{"formula": "ScCuIn", "sg": "P63/mmc", "case": "Y replacing Sc, 1 of 12 replaced", "xc": "DFT-LDA", "average DOS within approximately ±0.4 eV of the Fermi level [states/eV per atom]": 0.711}
{"formula": "NiAg11Sn4", "sg": "Pmm2", "case": "Au replacing Ag (site 1 of 7), 1 of 22 replaced", "xc": "HSE06 hybrid DFT", "average DOS within approximately ±0.4 eV of the Fermi level [states/eV per atom]": 0.271}
{"formula": "NbMo3C2N2", "sg": "P-6m2", "case": "neutral missing Mo atom (next to 6 C), 32-atom simulation cell", "xc": "HSE06 hybrid DFT", "average DOS within approximately ±0.4 eV of the Fermi level [states/eV per atom]": 0.247}
{"formula": "Hf2Mo3Ge4", "sg": "P21/c", "xc": "r2SCAN meta-GGA", "average DOS within approximately ±0.4 eV of the Fermi level [states/eV per atom]": 0.587}